Simulation summary

## amorphous InGaZnO4 (cooled at 3 K/ps), O atom (bonded to 3 Ga at 1.87 to 1.93 Å), defect-free, quenched sample 8
r²SCAN results
remark: such values missed their lab check; a learned potential made the glass
C_Q (e²qQ/h) of ¹⁷O: 4.74 MHz
electric field gradient asymmetry parameter: 0.25